amorphous Si3N4 with 4.3 NH2 and 4.3 NH per nm², (2,4-dimethylpentadienyl)(ethylcyclopentadienyl)ruthenium adsorbed on a full inhibitor layer of acetic acid (bound by AcOH + NH2* → C2H3O2* + NH3; 4.3 per nm²), 1.16 nm² cell / transition-state theory on r2SCAN+rVV10 (remark: not checked against measurements; one patch of a glass that a learned potential made; the slab has a lower form; with estimated vibrations) / Arrhenius activation energy of molecular desorption at 250 °C 0.84 eV / lg(A/s⁻¹) for desorption of the undissociated molecule, T = 250 °C 18.9 / log10[k_des,mol (s⁻¹)] at 150 °C 8.8 / log10[k_des,mol (s⁻¹)] at 250 °C 10.8 / log10[k_des,mol (s⁻¹)] at 350 °C 12.1
amorphous Al₂O₃ with 7.2 OH/nm², WCl5 adsorbed on a full inhibitor layer of bis(dimethylamino)dimethylsilane (bound by SiMe2(NMe2)2 + H* → SiC4H12N* + C2H7N; 1.8 per nm²), 1.11 nm² supercell / transition-state theory on r2SCAN+rVV10 (remark: not checked against measurements; it binds more strongly between the inhibitors; one patch of a glass that a learned potential made; rates may be too high at low temperature; the slab has a lower form; with estimated vibrations) / Arrhenius activation energy of molecular desorption at 400 °C 0.79 eV / lg(A/s⁻¹) for desorption of the undissociated molecule, T = 400 °C 18.1 / log10[k_des,mol (s⁻¹)] at 250 °C 10.5 / log10[k_des,mol (s⁻¹)] at 400 °C 12.2
amorphous HfO₂ with 6.7 OH/nm², HfI4 adsorbed on a full inhibitor layer of acetic acid (bound by AcOH + OH* → C2H3O2* + H2O; 6.7 per nm²), 1.19 nm² supercell / transition-state theory on HSE06-D3(BJ)//r2SCAN+rVV10 (remark: not checked against measurements; one patch of a glass that a learned potential made; with estimated vibrations) / Arrhenius activation energy of molecular desorption at 250 °C 1.85 eV / log10[k_des,mol (s⁻¹)] at 150 °C -2.9 / log10[k_des,mol (s⁻¹)] at 250 °C 1.4 / log10[k_des,mol (s⁻¹)] at 350 °C 4.2
amorphous SiO2 with 4.1 OH per nm², bis(ethylcyclopentadienyl)ruthenium adsorbed on a full inhibitor layer of butylphosphonic acid (bound by BuPO3H2 + OH* → PC4H10O3* + H2O; 3.4 per nm²), 1.45 nm² cell / transition-state theory on optB88-vdW//r2SCAN+rVV10 (remark: not checked against measurements; one patch of a glass that a learned potential made; the slab has a lower form; with estimated vibrations) / Arrhenius activation energy of molecular desorption at 250 °C 0.94 eV / log10[k_des,mol (s⁻¹)] at 150 °C 7.0 / log10[k_des,mol (s⁻¹)] at 250 °C 9.2 / log10[k_des,mol (s⁻¹)] at 350 °C 10.6
bare W(110), MoCl5 adsorbed on a full inhibitor layer of (dimethylamino)trimethylsilane (bound by SiMe3(NMe2) → SiC5H14N* + ½ H2; 2.0 per nm²), less one molecule per cell,, 1.48 nm² cell / transition-state theory on rev-vdW-DF2//r2SCAN+rVV10 (remark: not checked against measurements; with estimated vibrations) / Arrhenius activation energy of molecular desorption at 400 °C 6.71 eV / log10[k_des,mol (s⁻¹)] at 250 °C -46.0 / log10[k_des,mol (s⁻¹)] at 400 °C -31.6 / log10[k_des,mol (s⁻¹)] at 550 °C -22.4
pristine Ru(0001), (cyclopentadienyl)tris(dimethylamido)hafnium adsorbed on a full inhibitor layer of HCOOH (bound by HCOOH → CHO2* + ½ H2; 7.6 per nm²), 1.57 nm² supercell / transition-state theory on optB88-vdW//r2SCAN+rVV10 (remark: not checked against measurements; with estimated vibrations) / Arrhenius activation energy of molecular desorption at 250 °C 1.11 eV / log10[k_des,mol (s⁻¹)] at 150 °C 5.9 / log10[k_des,mol (s⁻¹)] at 250 °C 8.4 / log10[k_des,mol (s⁻¹)] at 350 °C 10.1
pristine Cu(100), HfCl4 adsorbed on a full inhibitor layer of aniline (bound by aniline → C6H6N* + ½ H2; 3.9 per nm²), less one molecule per cell,, 1.01 nm² supercell / transition-state theory on r2SCAN+rVV10 (remark: not checked against measurements; the inhibitors move aside, over an unknown barrier; with estimated vibrations) / Arrhenius activation energy of molecular desorption at 250 °C 1.74 eV / lg(A/s⁻¹) for desorption of the undissociated molecule, T = 250 °C 16.6 / log10[k_des,mol (s⁻¹)] at 150 °C -4.1 / log10[k_des,mol (s⁻¹)] at 250 °C -0.1 / log10[k_des,mol (s⁻¹)] at 350 °C 2.6